Task: estimate the AM05 result for InSbPAs (space group #25) (remark: doubtful).
Answer: DOS within ~0.2 eV of EF 0.259 states/eV per atom and average Fermi velocity 5.957 10⁵ m/s

Task: estimate the DFT-PBEsol result for InB4Sb5 (space group #160) (remark: doubtful).
Answer: DOS within ~0.2 eV of EF 0.283 states/eV per atom

Q: What does DFT (LDA) give for L12 Ni3Fe?
A: The DOS within ~0.2 eV of EF is 0.804 states/eV per atom, the spin polarisation in the vicinity of the Fermi level is -59.58 % and the largest single-site spin moment (m_max) is 2.750 μB.
Experimentally, Ni3Fe (Pm-3m) has an ordered moment of 3 μB (for Fe, ordered alloy, approximate value, neutron scattering).

Task: estimate the DFT-PBEsol result for MoRh intermetallic (space group #65) (with the lattice vectors of MoAg).
Answer: DOS within ~0.2 eV of EF 1.333 states/eV per atom and average Fermi velocity 4.113 10⁵ m/s

Task: estimate the WC result for lutetium iodide (LuI2) (space group #225).
Answer: DOS within ~0.2 eV of EF 0.758 states/eV per atom and average Fermi velocity 4.408 10⁵ m/s

Q: What does vdW-DF give for Pt2VSe4Te2 (space group #12)?
A: The DOS within ~0.2 eV of EF is 0.537 states/eV per atom, the spin polarisation in the vicinity of the Fermi level is 60.19 % and the largest single-site spin moment (m_max) is 1.678 μB.

Task: estimate the DFT-r2SCAN result for CdGa2Bi2 intermetallic (space group #65) (with the lattice vectors of CdAl2Bi2).
Answer: DOS within ~0.2 eV of EF 0.480 states/eV per atom

Q: What does DFT-PBE give for W2GeSi3 (space group Amm2) (+1.5% biaxial strain in the (100) plane)?
A: The DOS within ~0.2 eV of EF is 0.156 states/eV per atom, the strain energy Es is 10.00 meV/atom and the direction-averaged in-plane stress σip (positive for tension) is 7.159 GPa.

Q: What does PBEsol+D3(BJ) give for strontium lead phosphide (SrPbP) (space group #187) (4 GPa)?
A: The DOS within ~0.2 eV of EF is 0.376 states/eV per atom and the average Fermi velocity is 6.283 10⁵ m/s.

Q: What does WC give for indium oxide (In2O) (space group #224)?
A: The DOS within ~0.2 eV of EF is 0.504 states/eV per atom.

Q: What does DFT-PBE give for lanthanum iron aluminum oxide (La2FeAlO6) (space group #123) (6 GPa)?
A: The DOS within ~0.2 eV of EF is 0.254 states/eV per atom and the spin polarisation in the vicinity of the Fermi level is -57.28 %.

Q: What does DFT-r2SCAN give for PtNiCu2Al4 intermetallic (space group #47) ((001)-plane biaxial strain: +2%, cell clamped out of plane)?
A: The DOS within ~0.2 eV of EF is 0.234 states/eV per atom, the strain energy Es is 10.25 meV/atom and the direction-averaged in-plane stress σip (positive for tension) is 6.024 GPa.

Task: estimate the DFT-PBEsol result for W2MoN3 (space group Amm2) (+2% biaxial strain in the (001) plane, other dimensions held).
Answer: DOS within ~0.2 eV of EF 0.544 states/eV per atom, strain energy Es 22.97 meV/atom and direction-averaged in-plane stress σip (positive for tension) 17.73 GPa

Task: estimate the DFT (LDA) result for TeSe3 (space group P4/mmm) (+1.6% uniaxial strain along [001], other dimensions held).
Answer: DOS within ~0.2 eV of EF 0.504 states/eV per atom and σ_uniaxial (tensile > 0) 2.015 GPa

Task: estimate the DFT (LDA) result for magnesium gold antimonide (Mg6AuSb) (space group #38) (with the lattice vectors of Mg6CuSb).
Answer: DOS within ~0.2 eV of EF 0.324 states/eV per atom

Q: What does DFT-PBE give for anti-CdI2-type Ta2C (+1% biaxial strain parallel to (0001))?
A: The DOS within ~0.2 eV of EF is 0.246 states/eV per atom, the strain energy Es is 4.801 meV/atom and the direction-averaged in-plane stress σip (positive for tension) is 5.469 GPa.